[r²SCAN] ordered GaTa0.125Nb0.875O4 (101) surface (Cm): specific surface energy = 0.97 J/m^2
[r²SCAN] SnV4O12 (C2/c): formation energy from the elements = -2.33 eV/atom